Computed values

DFT-r2SCAN predicts that K5Pr4Si4O16F (space group I-4) has an electron DOS mass m$_{de}$ of 0.86 m₀, an effective density of states in the conduction band at 300 K of 2e+19 cm^-3, a splitting between the lowest and second-lowest conduction bands of 0.06 eV, a hole effective mass m$_h$* of 13 m₀, a density of states effective mass of holes of 13 m₀ and a valence band effective density of states N$_v$ at 300 K of 1.1e+21 cm^-3.

r²SCAN+rVV10 gives La4CuTe3 (space group Cmmm) a per-atom electron population of the occupied Te(5s) states of 1.6, an occupied Te 5s band center relative to the Fermi level of -11.92 eV, a per-atom electron population of the occupied Te(5p) states of 4.3 and an occupied Te 5p band center relative to the Fermi level of -3.68 eV.

DFT-r2SCAN predicts that Ba$_4$CaAl$_5$Sn (space group P-6m2) has an abs. cross section per particle volume (small sphere in water, 400–700 nm) of 16 μm²/μm³ and an abs. cross section per particle volume (small sphere in water, 700–1350 nm) of 4.4 μm²/μm³.

DFT-r2SCAN gives Ac$_2$InSbO$_7$ (space group Imma) a mean Bader basin volume V$_{Bader}$ of In of 12.4 Å^3, a mean Bader basin volume V$_{Bader}$ of Ac of 21.0 Å^3, a mean Bader basin volume V$_{Bader}$ of Sb of 9.5 Å^3 and a mean Bader basin volume V$_{Bader}$ of O of 14.4 Å^3.